First-principles data

- monoclinic Y₃NTe₃ (space group #14): HSE06+SOC undoped carriers of each sign (900 K) 4e+15 per cm³
- orthorhombic InI (space group #63): HSE06+SOC undoped carriers of each sign (900 K) 6.7e+15 per cm³
- rhombohedral CdHgSeS (space group #160): HSE06+SOC undoped carriers of each sign (300 K) 2.5e+13 per cm³, undoped carriers of each sign (600 K) 2.8e+16 per cm³, undoped carriers of each sign (900 K) 4.1e+17 per cm³
- tetragonal AlGaSb₂ (space group #122): HSE06+SOC undoped carriers of each sign (600 K) 2.3e+14 per cm³, undoped carriers of each sign (900 K) 2.9e+16 per cm³
- hexagonal MoS₂ (space group #194): HSE06+SOC undoped carriers of each sign (900 K) 3.5e+15 per cm³
- Sb2TeS5 (space group Cmcm): HSE06+SOC undoped carriers of each sign (300 K) 9.4e+13 per cm³, undoped carriers of each sign (600 K) 1.8e+17 per cm³, undoped carriers of each sign (900 K) 3e+18 per cm³
- monoclinic IrP₂ (space group #14): HSE06+SOC undoped carriers of each sign (600 K) 8e+14 per cm³, undoped carriers of each sign (900 K) 7.5e+16 per cm³
- orthorhombic NbSr₂O₃N (space group #63): r2SCAN+SOC (remark: The undoped crystal's own electrons and holes change the coefficient by 10 μV/K or more up to 10¹⁸ per cm³ at 900 K, and the second set's often at heavier doping and lower temperature too. Those values hang on the gap, and on giving electrons and holes the same relaxation time. r2SCAN usually makes a gap too narrow. HSE06 gives these bands a gap of 1.52 eV) undoped carriers of each sign (600 K) 8.1e+15 per cm³, undoped carriers of each sign (900 K) 2.9e+17 per cm³
- monoclinic Re₄Si₇ (space group #8): r2SCAN+SOC (remark: The undoped crystal's own electrons and holes change the coefficient by 10 μV/K or more up to 10¹⁹ per cm³ at 300 K, up to 10²⁰ at 600 K and up to 10²⁰ at 900 K, and the second set's often at heavier doping and lower temperature too. Those values, of which some even have their sign reversed, hang on the overlap, and on giving electrons and holes the same relaxation time. HSE06 gives these bands a gap of 0.25 eV) undoped carriers of each sign (300 K) 2e+19 per cm³, undoped carriers of each sign (600 K) 5.5e+19 per cm³, undoped carriers of each sign (900 K) 1.1e+20 per cm³
- CdGaSbTe (space group R3m): HSE06+SOC undoped carriers of each sign (300 K) 2.8e+14 per cm³, undoped carriers of each sign (600 K) 6.2e+16 per cm³, undoped carriers of each sign (900 K) 5.5e+17 per cm³
- LaH3 (space group Fm-3m): HSE06+SOC undoped carriers of each sign (300 K) 2.2e+17 per cm³, undoped carriers of each sign (600 K) 4.9e+18 per cm³, undoped carriers of each sign (900 K) 1.8e+19 per cm³
- MgHg4S5 (space group I-4m2): HSE06+SOC undoped carriers of each sign (600 K) 2.3e+15 per cm³, undoped carriers of each sign (900 K) 9.7e+16 per cm³